Computed values

1. VNBr (Cmmm), under 6 GPa pressure: r2SCAN meta-GGA electronic density of states near the Fermi level (within about 0.2 eV) 0.226 states/eV per atom, spin polarization near the Fermi level 45.86 %, highest spin moment of any atom 1.014 μB
2. gaspéite (nickel carbonate), (0001) plane strained biaxially by +1%: r2SCAN meta-GGA ε_⊥ (normal to the (0001) plane) -0.955 %
3. CuAu-I-type Ga2SbAs: r2SCAN meta-GGA atomic volume 25.8 Å3/atom
4. InAlAsSb (P3m1), under uniaxial strain of -1% in the [11-20] direction: DFT-LDA ΔE vs. the undeformed cell 0.579 meV atom⁻¹, applied uniaxial stress (σ > 0 for tension) -0.685 GPa
5. VPtSi (F-43m), same cell size and shape as VCoSi: rSCAN total magnetic moment per atom 0.32 μB/atom
6. SnPtS4 (C2/m), (001) plane strained biaxially by -1.5%: PET-MAD-S 1.6+D3(BJ) (machine-learned potential) ΔE vs. the undeformed cell 3.524 meV atom⁻¹, ⟨σ_∥⟩ (tension positive) -1.810 GPa
7. WMoN2 (Pmm2): DFT (PBEsol) electronic density of states near the Fermi level (within about 0.2 eV) 0.512 states/eV per atom, mean carrier speed at the Fermi energy 5.436 10⁵ m/s, Voigt–Reuss–Hill shear modulus 164.1 GPa, E_Hill 431.3 GPa, Poisson's ratio from the Hill-averaged bulk and shear moduli 0.315, longitudinal sound velocity v_l (polycrystalline) 6.896 km/s
8. stannite Ag2ZnGeS4: SevenNet-0 (machine-learned potential) atomic volume 22.1 Å3/atom
9. calcium hydride (CaH2) (P4_2/mnm): DFT (PBE) formation energy -0.45 eV atom⁻¹ [lab value: CaH2 (Pnma): formation enthalpy -186.2 kJ/mol (298 K)]
10. GeSi2O6 (C222), under uniaxial strain of +1% in the [001] direction: DFT (PBEsol) CBM effective mass 0.54 m0
11. HgZnSSe (Pmm2), on the lattice of CdZnSSe: revPBE computed band-gap energy 0.18 eV
12. PtCo3GeSi3 (Pm), (001) plane strained biaxially by -1.2%: r2SCAN meta-GGA atomic volume 12.5 Å3/atom